Crystal & Symmetry & System & Theory & EA [eV] \\
\hline
rubidium gold telluride RbAuTe & P63/mmc, No. 194 & (11-20) surface plane, 4.7 Å thick film & MGGAC & 1.95 \\
silver gold vanadium sulfide Ag2AuVS4 & I-42m, No. 121 & (100) surface plane, 8.3 Å thick film & GGA-PBEsol & 5.55 \\